Calculations on the recoil ejection of MoN from the surface of initially clean Mo(110) with 7.2 N atoms added per nm² (16.71 eV outward recoil normal to the surface applied to all of MoN including shared ligands, one trajectory, 10 Mo-Mo, 1 Mo-N, 2 N-Mo bonds to the surface, Mo 1.01 Å below the highest atom, A = 0.84 nm², T = 0 K, fragment tracked as kicked atoms plus retained ligands, lost pieces excluded) with r2SCAN molecular dynamics yield a normal kinetic energy of the departing fragment at 9.68 fs of 14.91 eV, a normal kinetic energy of the departing fragment at 20.18 fs of 11.96 eV, a normal kinetic energy of the departing fragment at 31.38 fs of 9.58 eV, a normal kinetic energy of the departing fragment at 45.46 fs of 7.05 eV, a normal kinetic energy of the departing fragment at 60.74 fs of 5.19 eV and a normal kinetic energy of the departing fragment at 76.95 fs of 6.60 eV.
With r2SCAN molecular dynamics, we obtain for the recoil ejection of Hf from the surface of m-HfO2(-111) (bare, then O exchanged for 2 Cl, 3.1/nm²) (kick along the outward normal to the Hf atom, which has 5 Hf-O and 1 Hf-Cl bonds to the surface and lies 2.63 Å below the highest atom, 1.31 nm² cell at 0 K, one trajectory after a recoil of 22.56 eV, the departing fragment being the kicked atoms with any ligands that hung on them, less any that have broken away) (remark: may be off, as the trajectory didn't conserve energy well) a normal kinetic energy of the departing fragment at 109.86 fs of 3.48 eV, a normal kinetic energy of the departing fragment at 137.34 fs of 1.91 eV, a normal kinetic energy of the departing fragment at 183.61 fs of 0.84 eV, a normal kinetic energy of the departing fragment at 259.21 fs of 0.37 eV, a normal kinetic energy of the departing fragment at 321.28 fs of 0.50 eV and a normal kinetic energy of the departing fragment at 391.73 fs of 0.66 eV.